First-principles data

Within LC-ωPBE, AsS2 (P21) is found to have a calculated maximum gap around the Fermi energy of 6.882 eV and a calculated energy gap between occupied and unoccupied states of 6.882 eV.
Within SOGGA11-X, a neutral missing Se atom (v(Se)) (site 1 of 7) in Cd8SSe7 (No. 156) (supercell of 48 atoms) is found to have a calculated maximum gap around the Fermi energy of 3.339 eV and a calculated energy gap between occupied and unoccupied states of 3.339 eV.